Calculated properties

[LDA] Co5Ti (space group Amm2): mean density of states in a window of roughly ±0.4 eV centred on E_F = 1.391 states/eV per atom, spin polarization near E_F = -25.69 %, largest local magnetic moment (spin contribution) = 1.161 μB
[r2SCAN] In3GaBi4 (space group P-4m2): mean density of states in a window of roughly ±0.2 eV centred on E_F = 0.067 states/eV per atom
[HSE06] chalcopyrite cadmium germanium diphosphide (space group I-42d), -1.5% uniaxial strain along [001]: theoretical lowest direct band-gap energy E_dir = 1.673 eV, E_strained − E_unstrained = 0.969 meV per atom, uniaxial tensile stress (negative in compression) = -0.901 GPa; vs lab value: unstrained CdGeP2 (chalcopyrite, I-42d): band gap 1.72 eV
[PBEsol] Ca2SnTe3 (space group Immm), -2% uniaxial strain along [010]: lowest ω_opt(Γ) (< 0 if imaginary) = 53.22 cm-1